1. Sr2HfSnO6 in I4/m: LDA+U (remark: doubtful) average electron effective mass 0.49 m_0
2. CaMgO2 in R-3m, rhombohedral, +2% (11-20) biaxial strain: GLLB-SC average electron effective mass 0.43 m_0
3. GaAlNP in Cm, -3% biaxial strain in the (010) plane: GGA-PBE average electron effective mass 0.18 m_0
4. W2Mo2S3Se5 in P3m1, -2% biaxial strain in the (0001) plane: LDA average electron effective mass 0.49 m_0
5. cubic O3W, +1.5% (110) biaxial strain: r²SCAN (remark: doubtful) average electron effective mass 0.26 m_0; vs observed: unstrained O3W (P21/c): electron mass = 0.9 m_e (298 K, approximate value)
6. ordered In0.5Al0.5As0.25Sb0.75 in Pmm2, orthorhombic, -0.8% (100) biaxial strain: GGA-PBEsol average electron effective mass 0.05 m_0
7. CdPb5S6 in Cmm2, orthorhombic: GLLB-SC (remark: doubtful) average electron effective mass 0.24 m_0
8. ZrSiO4 in P2/c, at 8 GPa: SCAN average electron effective mass 1.57 m_0
9. HfMgO7Si2 in C2, monoclinic: LAK average electron effective mass 0.64 m_0
10. CaMg2Sb2 in P-3m1, trigonal, [1-100] axis strained uniaxially by -1.2%: GGA-PBEsol average electron effective mass 0.30 m_0
11. GeN4Si2 in Pm, monoclinic, -1% (001) biaxial strain: vdW-DF-cx average electron effective mass 0.47 m_0
12. Ba2InSe5Y in Cmc21, orthorhombic: r²SCAN average electron effective mass 0.25 m_0
13. SeSn, atomically thin sheet: GGA-PBE (remark: doubtful) average electron effective mass 0.12 m_0
14. ordered Ge0.5Si0.5O2 in Cc, monoclinic, +1.6% biaxial strain parallel to (001), zero out-of-plane strain: GGA-PBE average electron effective mass 0.57 m_0
15. MoO12Y6 in R-3, rhombohedral: GGA-PBEsol (remark: doubtful) average electron effective mass 3.39 m_0
16. Cs2O6S2Zn in R-3m, rhombohedral: GGA-PBEsol average electron effective mass 0.52 m_0